Calculated properties

crystal	symmetry	functional	E_f [eV/atom]
Al2As3Ga4P3	P3m1, #156	DFT (r2SCAN)	-0.55